Computed values

An In atom (bonded to 6 O; 2.56 Å from the defect) at interstitial H (charge -1; as a hydroxyl; nearest metals Zn at 2.5 Å, In at 2.6 Å, In at 2.6 Å, Zn at 2.7 Å and In at 2.9 Å) in a-In-Zn-O (cation ratio In:Zn = 2:1) was studied in DFT-r2SCAN (remark: such values missed their lab check, which had only other elements; a learned potential made the glass; it may ionize in a larger cell; metals trap two of the electrons, and in HSE06 such forms are almost never as stable as charge +1; includes a lasting rearrangement of the glass), where its C_Q(¹¹⁵In) equals -125 MHz and its quadrupole asymmetry parameter η equals 0.80. An In atom (bonded to 6 O; 3.92 Å from the defect) at an O vacancy (charge 0; the missing O was bonded to 2 In and 2 Zn; nearest metals In at 1.6 Å, Zn at 1.9 Å, In at 2.2 Å, Zn at 2.7 Å and In at 3.8 Å) in amorphous In-Zn oxide (In:Zn = 5:1) was studied in HSE06 on r2SCAN geometries (remark: such values missed their lab check, which had only other elements; a learned potential made the glass; it may ionize in a larger cell; the sign means little, as η is near 1), where its C_Q(¹¹⁵In) equals -115 MHz. An In atom (neighbours O at 2.03, 2.04, 2.08, 2.25 and 2.27 Å; nearest metal In at 3.14 Å; 2.27 Å from the defect) at an O vacancy (charge +2; the missing O was bonded to 4 In; nearest metals In at 2.3 Å, In at 2.3 Å, In at 2.5 Å, In at 2.7 Å and Ga at 3.8 Å) in a-In-Ga-O (cation ratio In:Ga = 2:1) was studied in HSE06 on r2SCAN geometries (remark: such values missed their lab check, which had only other elements; a learned potential made the glass), where its C_Q(¹¹⁵In) equals -364 MHz and its quadrupole asymmetry parameter η equals 0.38. An In atom (bonded to 6 O at 2.09 to 2.37 Å) in a-In-Ga-O (cation ratio In:Ga = 3:1) (non-defective cell, melt-quench realization 6) was studied in HSE06 on r2SCAN geometries (remark: such values missed their lab check, which had only other elements; a learned potential made the glass), where its C_Q(¹¹⁵In) equals 117 MHz. Within LAK on r2SCAN geometries, an In atom (bonded to 4 O and 1 H; to 5 O without the defect; 2.08 Å from the defect) at an O vacancy holding one H (charge +1; as H on metal; the missing O was bonded to 3 In; nearest metals In at 2.1 Å, In at 2.2 Å, In at 2.6 Å, Ga at 2.7 Å and Ga at 3.2 Å) in amorphous In-Ga-Zn oxide (In:Ga:Zn = 2:1:3) (remark: such values missed their lab check, which had only other elements; a learned potential made the glass) is found to have a C_Q(¹¹⁵In) of 153 MHz. An In atom (bonded to 5 O; 2.83 Å from the defect) at an O vacancy with one H 3.4 Å away (charge -1; as H on metal; the missing O was bonded to 2 Ga and 2 Zn; the metals nearest to the vacant site are Zn at 1.3 Å, Zn at 1.6 Å, Ga at 2.3 Å, In at 2.8 Å and Ga at 3.2 Å) in a-InGaZnO$_4$ (cooling rate 3 K/ps) was studied in LAK on r2SCAN geometries (remark: such values missed their lab check, which had only other elements; a learned potential made the glass; it may ionize in a larger cell; metals trap two of the electrons, and in HSE06 such forms are almost never as stable as charge +1; the sign means little, as η is near 1), where its C_Q(¹¹⁵In) equals -141 MHz. Within HSE06 on r2SCAN geometries, an In atom (neighbours O at 2.08, 2.14, 2.26, 2.29 and 2.32 Å; H at 1.85 Å; nearest metal In at 3.04 Å; 1.85 Å from the defect) at an O vacancy holding one H (charge -1; as H on metal; the missing O was bonded to 4 In; nearest metals In at 1.9 Å, In at 2.2 Å, In at 2.4 Å, In at 2.4 Å and In at 3.4 Å) in In$_2$O$_3$ in the amorphous state (remark: such values missed their lab check, which had only other elements; a learned potential made the glass; it may ionize in a larger cell; metals trap two of the electrons, and in HSE06 such forms are almost never as stable as charge +1; includes a lasting rearrangement of the glass) is found to have a C_Q(¹¹⁵In) of -290 MHz and a quadrupole asymmetry parameter η of 0.56. Within HSE06 on r2SCAN geometries, an In atom (bonded to 6 O at 2.13 to 2.32 Å) in a-In-Zn-O (cation ratio In:Zn = 1:1) (non-defective cell, melt-quench realization 7) (remark: such values missed their lab check, which had only other elements; a learned potential made the glass) is found to have a C_Q(¹¹⁵In) of -159 MHz. An In atom (bonded to 5 O; 3.51 Å from the defect) at an O vacancy with one H 3.9 Å away (charge +1; as H on metal; the missing O was bonded to 1 In and 3 Zn; the metals nearest to the vacant site are Zn at 2.0 Å, Zn at 2.1 Å, Zn at 2.4 Å, In at 2.5 Å and In at 3.0 Å) in amorphous In-Ga-Zn-O (In:Ga:Zn = 3:1:1) was studied in LAK on r2SCAN geometries (remark: such values missed their lab check, which had only other elements; a learned potential made the glass; the sign means little, as η is near 1), where its C_Q(¹¹⁵In) equals 149 MHz. An In atom (bonded to 5 O; 3.87 Å from the defect) at an O vacancy holding two H (charge 0; as two H on metals; the missing O was bonded to 4 In; nearest metals In at 2.1 Å, In at 2.2 Å, In at 2.3 Å, In at 2.4 Å and Ga at 3.2 Å) in amorphous In-Ga-Zn oxide (In:Ga:Zn = 4:1:1) was studied in LAK on r2SCAN geometries (remark: such values missed their lab check, which had only other elements; a learned potential made the glass), where its C_Q(¹¹⁵In) equals -191 MHz. An In atom (bonded to 5 O; 3.94 Å from the defect) at an O vacancy (charge +2; the missing O was bonded to 1 In, 2 Ga and 1 Zn; nearest metals In at 2.3 Å, Ga at 2.3 Å, Ga at 2.4 Å, Zn at 2.9 Å and Ga at 3.0 Å) in amorphous In-Ga-Zn-O (In:Ga:Zn = 3:2:1) was studied in DFT-r2SCAN (remark: such values missed their lab check, which had only other elements; a learned potential made the glass), where its C_Q(¹¹⁵In) equals -324 MHz and its quadrupole asymmetry parameter η equals 0.76. An In atom (bonded to 6 O; 3.87 Å from the defect) (the higher in coupling of 2 such) at an O vacancy with one H 5.5 Å away (charge +1; as H on metal; the missing O was bonded to 1 In and 2 Ga; the metals nearest to the vacant site are Ga at 1.8 Å, Ga at 2.1 Å, In at 2.3 Å, Ga at 2.8 Å and Ga at 3.3 Å) in amorphous In-Ga-Zn oxide (In:Ga:Zn = 2:3:1) was studied in HSE06 on r2SCAN geometries (remark: such values missed their lab check, which had only other elements; a learned potential made the glass), where its C_Q(¹¹⁵In) equals 245 MHz. An In atom (bonded to 4 O; to 5 O without the defect; 2.18 Å from the defect) at an O vacancy (charge 0; the missing O was bonded to 3 In and 1 Ga; nearest metals Ga at 1.5 Å, In at 2.2 Å, In at 2.2 Å, In at 2.8 Å and In at 3.6 Å) in amorphous In-Ga-Zn-O (In:Ga:Zn = 10:1:1) was studied in LAK on r2SCAN geometries (remark: such values missed their lab check, which had only other elements; a learned potential made the glass; the structure isn't a minimum in HSE06; includes a lasting rearrangement of the glass), where its C_Q(¹¹⁵In) equals 204 MHz. Within LAK on r2SCAN geometries, an In atom (bonded to 6 O; 3.78 Å from the defect) at interstitial H (charge -1; as H on metal; nearest metals Zn at 1.9 Å, In at 1.9 Å, Zn at 1.9 Å, Zn at 3.2 Å and Zn at 3.2 Å) in a-In-Zn-O (cation ratio In:Zn = 1:2) (remark: such values missed their lab check, which had only other elements; a learned potential made the glass; usually not the lowest form at this charge; includes a lasting rearrangement of the glass) is found to have a C_Q(¹¹⁵In) of -158 MHz. Within HSE06 on r2SCAN geometries, an In atom (bonded to 6 O and 1 H; to 6 O without the defect; 2.35 Å from the defect) at interstitial H (charge -1; as H on metal; nearest metals Ga at 1.7 Å, In at 1.9 Å, In at 2.3 Å, Zn at 3.2 Å and Ga at 3.5 Å) in amorphous In-Ga-Zn-O (In:Ga:Zn = 3:1:2) (remark: such values missed their lab check, which had only other elements; a learned potential made the glass; usually not the lowest form at this charge) is found to have a C_Q(¹¹⁵In) of -181 MHz. Within HSE06 on r2SCAN geometries, an In atom (bonded to 6 O; 3.87 Å from the defect) at two interstitial H from a split H2 (charge 0; as one H on metal and a hydroxyl; the metals nearest to either H are In at 1.7 Å, Zn at 2.5 Å, Ga at 2.6 Å, In at 2.6 Å and Ga at 3.0 Å) in amorphous In-Ga-Zn-O (In:Ga:Zn = 2:1:1) (remark: such values missed their lab check, which had only other elements; a learned potential made the glass; the structure isn't a minimum in HSE06) is found to have a C_Q(¹¹⁵In) of 164 MHz. Within DFT-r2SCAN, an In atom (neighbours O at 2.10, 2.17, 2.17 and 2.39 Å; H at 1.79 Å; nearest metal Zn at 3.02 Å; 1.79 Å from the defect) at an O vacancy with one H 2.7 Å away (charge -1; as H on metal; the missing O was bonded to 2 In and 2 Zn; the metals nearest to the vacant site are In at 1.7 Å, Zn at 1.9 Å, In at 2.0 Å, Zn at 2.7 Å and Ga at 3.6 Å) in amorphous In-Ga-Zn-O (In:Ga:Zn = 5:1:6) (remark: such values missed their lab check, which had only other elements; a learned potential made the glass; it may ionize in a larger cell; metals trap two of the electrons, and in HSE06 such forms are almost never as stable as charge +1) is found to have a C_Q(¹¹⁵In) of -332 MHz and a quadrupole asymmetry parameter η of 0.16. Within DFT-r2SCAN, an In atom (bonded to 6 O at 2.10 to 2.24 Å) in a-In-Ga-O (cation ratio In:Ga = 1:1) (non-defective cell, melt-quench realization 6) (remark: such values missed their lab check, which had only other elements; a learned potential made the glass) is found to have a C_Q(¹¹⁵In) of 95 MHz and a quadrupole asymmetry parameter η of 0.88. An In atom (bonded to 6 O at 2.12 to 2.27 Å) in amorphous In-Ga-Zn-O (In:Ga:Zn = 1:4:1) (non-defective cell, melt-quench realization 7) was studied in HSE06 on r2SCAN geometries (remark: such values missed their lab check, which had only other elements; a learned potential made the glass), where its C_Q(¹¹⁵In) equals 124 MHz. An In atom (bonded to 6 O; 2.88 Å from the defect) at interstitial H (charge +1; as a hydroxyl; nearest metals Ga at 2.3 Å, In at 2.4 Å, In at 2.6 Å, Ga at 2.7 Å and In at 2.9 Å) in a-In-Ga-O (cation ratio In:Ga = 1:2) was studied in LAK on r2SCAN geometries (remark: such values missed their lab check, which had only other elements; a learned potential made the glass), where its C_Q(¹¹⁵In) equals -101 MHz.